crystal  system  method  remark  quadrupole coupling C_Q of ¹⁷O [MHz]  field-gradient asymmetry η
amorphous InGaZnO_x (In/Ga/Zn molar ratio 3/1/1)  O atom (bonded to 1 In and 2 Ga; 2.83 Å from the defect) at an O vacancy (charge +2; the missing O was bonded to 3 In and 1 Zn; nearest metals Zn at 2.1 Å, In at 2.3 Å, In at 2.4 Å, In at 2.6 Å and Ga at 3.8 Å)  r²SCAN  such values missed their lab check; a learned potential made the glass  3.54  0.65